orthorhombic B2TiW [No. 26], (010) surface plane, slab thickness = 9.0 Å | MS-PBEl | N(E) within ~0.2 eV of EF 0.476 states/eV per atom
monoclinic ordered Hg0.5Zn0.5Se [No. 8], (010) surface plane, slab thickness = 4.1 Å | HISS | theoretical smallest direct gap 2.773 eV
trigonal CuS4Ta2 [No. 156], Br_S center (site 4 of 4), 1 out of 16 | r2SCAN+D3(BJ) | N(E) within ~0.4 eV of EF 0.294 states/eV per atom
hexagonal Laves phase Ru2Y, (10-10) surface plane, slab thickness = 4.5 Å | DFT (r2SCAN) | work function φ 3.06 eV
monoclinic Co2Ge4La3 [No. 12], Si_Ge center (3-fold site), 1 out of 12 | DFT (r2SCAN) | lattice parameter a 11.58 Å | b 4.184 Å | unit-cell edge length c 8.256 Å | average nearest-neighbor distance at the 3-coordinate dopant site 2.262 Å | per-atom volume change ΔV/V0 -0.441 %
YSc2Al2N5 [C2/m] | DFT-PBEsol | directionally averaged hole effective mass (harmonic mean) 0.460 m_e
PtZn3 [Pmmn] | optB88-vdW (remark: doubtful: it includes the strain energy of another functional's geometry) | formation energy from the elements -0.38 eV/atom
orthorhombic ORuZr3 [No. 63], (110) surface plane, slab thickness = 12.6 Å | DFT-PBEsol | work function φ 3.32 eV